formula & space group & system & method & surface oxygen vacancy formation energy [eV] \\
\hline
TiVO₄ & C222₁, orthorhombic & - & r2SCAN+U & 3.89 \\
In2VO5 & Pna21 & - & r2SCAN+U & 3.51 \\
CeMgSc₄Nb₆O₂₄ & P1̄, triclinic & element: O & r²SCAN & 4.33 \\
La4NiO8 & Cmmm & - & r2SCAN+U & 0.93 \\
CrTi₂₃O₄₈ & P1, triclinic & - & r2SCAN+U & 4.06 \\
LiBiO3 & R3c & element: O & r²SCAN & -1.02 \\
LiFeSb₂O₇ & C222₁, orthorhombic & element: O & r2SCAN+U & 1.49 \\
LaMoO₄ & C2/c, monoclinic & - & r2SCAN+U & 4.16 \\
Tl₂WO₆ & P321, trigonal & element: O & r²SCAN & 0.19 \\
Co2Mn3O9 & P-1 & element: O & r2SCAN+U & 0.83 \\
Bi2MgO6 & P42/mnm & element: O & r²SCAN & -0.82 \\
NiFe₂Si₂O₈ & P2₁/c, monoclinic & element: O & r2SCAN+U & 4.39 \\